{"compound": "Mo", "space_group": "Im-3m", "system": "under a constant hydrostatic pressure of 4 GPa, in tension along [100], other stresses relaxed, stress and strain counted from the hydrostatic state", "method": "r²SCAN", "frequency of the softest non-translational phonon mode in a small supercell under 12.5% tensile strain (negative values denote imaginary modes) [THz]": 1.73}
{"compound": "MoSi2", "space_group": "I4/mmm", "system": "C11b structure, under a constant hydrostatic tension of 2 GPa, in tension along [100], other stresses relaxed, stress and strain counted from the hydrostatic state", "method": "r²SCAN", "remark": "past the first instability in r2SCAN", "frequency of the softest non-translational phonon mode in a small supercell under 15% tensile strain (negative values denote imaginary modes) [THz]": -1.08}
{"compound": "ruthenium aluminide", "space_group": "Pm-3m", "system": "shear plane (001), shear direction [100], remaining stresses zero", "method": "r²SCAN", "lowest phonon frequency on a small supercell's q-grid at shear strain γ = 14% (zone-center acoustic modes omitted, negative for an unstable mode) [THz]": 1.83}
{"compound": "lithium niobate", "space_group": "R3c", "system": "isostructural with LiNbO3, stretched biaxially to equal strains in the (0001) plane, thickness free to change", "method": "r²SCAN", "frequency of the softest non-translational phonon mode in a small supercell under 4% biaxial strain (negative values denote imaginary modes) [THz]": 3.72}
{"compound": "NiSi", "space_group": "Pnma", "system": "MnP-type structure, axes b < a < c, in shear on (010) along [001], other stresses relaxed", "method": "r²SCAN", "lowest phonon frequency on a small supercell's q-grid at shear strain γ = 10.5% (zone-center acoustic modes omitted, negative for an unstable mode) [THz]": 3.82}
{"compound": "aluminum nitride", "space_group": "P6_3mc", "system": "WZ, isotropic in-plane tensile strain in (10-10), out-of-plane σ_zz = 0", "method": "r²SCAN", "frequency of the softest non-translational phonon mode in a small supercell under 14% biaxial strain (negative values denote imaginary modes) [THz]": 4.60}
{"compound": "silicon nitride", "space_group": "P6_3/m", "system": "β-Si3N4 prototype, balanced biaxial tensile strain in (11-20), Poisson relaxation allowed along the normal", "method": "r²SCAN", "remark": "past the first instability in r2SCAN", "frequency of the softest non-translational phonon mode in a small supercell under 18% biaxial strain (negative values denote imaginary modes) [THz]": 2.43}
{"compound": "iridium", "space_group": "Fm-3m", "system": "under uniaxial strain perpendicular to (100), in-plane lattice parameters fixed", "method": "r²SCAN", "frequency of the softest non-translational phonon mode in a small supercell under 6% tensile strain (negative values denote imaginary modes) [THz]": 2.31, "frequency of the softest non-translational phonon mode in a small supercell under 9% tensile strain (negative values denote imaginary modes) [THz]": 1.79}